## HfZrSi2O8 in I-4m2, Al substituting for Si (site 2 of 2), 1 in 6
SevenNet-l3i5 (machine-learned potential) results
substitution energy E$_{sub}$: 2.41 eV

## rhombohedral KRbSn$_{2}$O$_{3}$ in R$\bar{3}$m, Va$_\text{Rb}^{0}$ center, vs. pure elements, 28 atoms/cell
LDA results
remark: doubtful: it includes the strain energy of another functional's geometry
defect formation enthalpy ΔH$_{f}$: 3.29 eV